Calculated properties

We ran DFT-LDA on a substitutional Hg impurity at the Tl site in TlLi2I3 (P-4m2) (1 of 4 replaced) (remark: doubtful) and found that its total magnetization of the cell is 0.324 Bohr magnetons and its maximum site-projected spin moment is 0.108 Bohr magnetons.
We ran PBEsol+SOC on a substitutional As impurity at the Se site (3-fold site) in BaSiSe3 (C2/m) (As doping level: 4.17%) and found that its total magnetization of the cell is 1.001 Bohr magnetons, its maximum site-projected spin moment is 0.292 Bohr magnetons and its magnitude of the largest atomic orbital magnetic moment is 0.010 Bohr magnetons.
When a neutral N vacancy (site 6 of 8) in In2GaAl5N8 (Cm) (32-atom cell) is calculated with r²SCAN, the total magnetization of the cell is 0.988 Bohr magnetons and the maximum site-projected spin moment is 0.068 Bohr magnetons.
When the neutral As vacancy in AlB2PAs2 (Imm2) (30-atom supercell) is calculated with SCAN+rVV10, the total magnetization of the cell is 1 Bohr magnetons and the maximum site-projected spin moment is 0.215 Bohr magnetons.
We ran r2SCAN+rVV10 on a substitutional In impurity at the Ge site in GeO2 (Ama2) (1 of 12 replaced) and found that its total magnetization of the cell is 1 Bohr magnetons and its maximum site-projected spin moment is 0.760 Bohr magnetons.
We ran DFT-LDA on a neutral Ga antisite on the Se site (site 6 of 6) in GaIn7Te2Se6 (P3m1) (48-atom supercell) (remark: doubtful) and found that its total magnetization of the cell is 0.220 Bohr magnetons and its maximum site-projected spin moment is 0.064 Bohr magnetons.
We ran GGA-PBEsol on a substitutional Cl impurity at the Se site (site 6 of 6) in TlYP2Se6 (P21) (Cl doping level: 4.17%) and found that its total magnetization of the cell is 1 Bohr magnetons and its maximum site-projected spin moment is 0.140 Bohr magnetons.
We ran GGA-PBEsol on the neutral Cu vacancy in CuNiPd (I4mm) (27-atom supercell) (remark: doubtful) and found that its total magnetization of the cell is 6.562 Bohr magnetons.
We ran DD-RSH-CAM on a substitutional Cr impurity at the In site in orthorhombic InS (1 of 16 replaced) and found that its total magnetization of the cell is 3 Bohr magnetons and its maximum site-projected spin moment is 3.042 Bohr magnetons.
We ran DFT-LDA on the neutral In vacancy in HInO2 (P213) (64-atom supercell) and found that its total magnetization of the cell is 3 Bohr magnetons and its maximum site-projected spin moment is 0.667 Bohr magnetons.
When the neutral Ga vacancy in GaCsH4 (Pnma) (48-atom supercell) is calculated with DFT-LDA (remark: doubtful), the total magnetization of the cell is 0.000 Bohr magnetons and the maximum site-projected spin moment is 0.000 Bohr magnetons.
When Mn substituting for Cu in CuSbTe (Pnma) (1 in 8) is calculated with r2SCAN+rVV10 (remark: doubtful: the moment doesn't fit the electron count, so bands are partly filled on this k-mesh), the total magnetization of the cell is 4.556 Bohr magnetons and the maximum site-projected spin moment is 4.318 Bohr magnetons.
We ran GGA-PBEsol on a substitutional Lu impurity at the Sr site (12-fold site) in Ruddlesden–Popper Ti2Sr3O7 (1 of 6 replaced) (remark: doubtful) and found that its total magnetization of the cell is 0.323 Bohr magnetons and its maximum site-projected spin moment is 0.114 Bohr magnetons.
We ran r²SCAN on a substitutional N impurity at the C site (5-fold site) in ordered Cs0.5Na0.5C (Pbcm) (1 of 16 replaced) (remark: doubtful: the moment doesn't fit the electron count, so bands are partly filled on this k-mesh) and found that its total magnetization of the cell is 0.778 Bohr magnetons and its maximum site-projected spin moment is 0.063 Bohr magnetons.
We ran r²SCAN on Ni substituting for Zn (site 1 of 3) in MgZn5O6 (P-4m2) (1 in 20) and found that its total magnetization of the cell is 2 Bohr magnetons and its maximum site-projected spin moment is 1.644 Bohr magnetons.
When the neutral F self-interstitial in AuRbF6 (R-3) (24-atom supercell) is calculated with r2SCAN+D3(BJ), the total magnetization of the cell is 1 Bohr magnetons and the maximum site-projected spin moment is 0.598 Bohr magnetons.
We ran PBEsol+U on a neutral S antisite on the Ge site in CrCuGeS4 (C2/m) (28-atom supercell) and found that its total magnetization of the cell is 0.000 Bohr magnetons and its maximum site-projected spin moment is 3.127 Bohr magnetons.
We ran r²SCAN on a substitutional Cd impurity at the Ag site in AgCo3Ti8 (P4/mmm) (1 of 4 replaced) (remark: doubtful) and found that its total magnetization of the cell is 6.239 Bohr magnetons.
We ran SCAN+rVV10 on a substitutional O impurity at the N site in r-BN (1 of 32 replaced) (remark: doubtful: the moment doesn't fit the electron count, so bands are partly filled on this k-mesh) and found that its total magnetization of the cell is 0.705 Bohr magnetons and its maximum site-projected spin moment is 0.046 Bohr magnetons.
When Br substituting for Cl (site 1 of 2) in Rb2ReFCl5 (I4mm) (1 in 20) is calculated with r²SCAN, the total magnetization of the cell is 12 Bohr magnetons and the maximum site-projected spin moment is 1.627 Bohr magnetons.
When a substitutional Sb impurity at the Bi site in kusachiite (CuBi2O4) (1 of 8 replaced) is calculated with WC (remark: not the ground state; doubtful: the run may have ended in a false, metastable or unconverged electronic or spin state), the total magnetization of the cell is 0.004 Bohr magnetons and the maximum site-projected spin moment is 0.001 Bohr magnetons.
When Bi substituting for S (next to 2 Cu) in RbGd2CuS4 (Cmcm) (1 in 16) is calculated with r²SCAN (remark: doubtful), the total magnetization of the cell is 56.33 Bohr magnetons and the maximum site-projected spin moment is 6.994 Bohr magnetons.
When the neutral Rb vacancy in SnRbCl3 (R-3) (30-atom supercell) is calculated with r2SCAN+D3(BJ)-ATM, the total magnetization of the cell is 1 Bohr magnetons and the maximum site-projected spin moment is 0.133 Bohr magnetons.
We ran DFT-LDA on Ir substituting for Mg (site 1 of 2) in Mg2SiO4 (P-3m1) (1 in 12) and found that its total magnetization of the cell is 1 Bohr magnetons and its maximum site-projected spin moment is 0.761 Bohr magnetons.
When a substitutional Ag impurity at the Fe site in epsilon-FeSi (P213) (1 of 32 replaced) is calculated with optPBE-vdW, the total magnetization of the cell is 2.988 Bohr magnetons and the maximum site-projected spin moment is 0.366 Bohr magnetons.
When the neutral Li vacancy (12-fold site) in Li10N3Br (P-6m2) (28-atom supercell) is calculated with r²SCAN, the total magnetization of the cell is 1 Bohr magnetons and the maximum site-projected spin moment is 0.401 Bohr magnetons.
When the neutral Al vacancy in AlMnGe (Pnma) (24-atom supercell) is calculated with r²SCAN (remark: doubtful: the moment doesn't fit the electron count, so bands are partly filled on this k-mesh), the total magnetization of the cell is 14.87 Bohr magnetons and the maximum site-projected spin moment is 2.894 Bohr magnetons.
When the neutral O vacancy (site 2 of 7) in Ti6Na2O13 (C2/m) (42-atom supercell) is calculated with GGA-PBEsol (remark: doubtful: the moment doesn't fit the electron count, so bands are partly filled on this k-mesh), the total magnetization of the cell is 1.333 Bohr magnetons and the maximum site-projected spin moment is 0.278 Bohr magnetons.
We ran GGA-PBEsol on the neutral O self-interstitial in SnNiCu2O4 (P2/m) (32-atom supercell) (remark: doubtful: the moment doesn't fit the electron count, so bands are partly filled on this k-mesh) and found that its total magnetization of the cell is 9.473 Bohr magnetons and its maximum site-projected spin moment is 1.511 Bohr magnetons.
When a substitutional Ge impurity at the As site in HfBaAs2O8 (P-3) (1 of 6 replaced) is calculated with WC, the total magnetization of the cell is 1 Bohr magnetons and the maximum site-projected spin moment is 0.521 Bohr magnetons.
We ran r²SCAN on a substitutional Na impurity at the Fe site in Ga3Fe (P42/mnm) (1 of 8 replaced) (remark: doubtful) and found that its total magnetization of the cell is 1.055 Bohr magnetons and its maximum site-projected spin moment is 1.294 Bohr magnetons.
We ran SCAN+rVV10 on Se substituting for Nb in palmierite-type Ba3Nb2O8 (R-3m) (1 in 4) (remark: doubtful) and found that its total magnetization of the cell is 1 Bohr magnetons.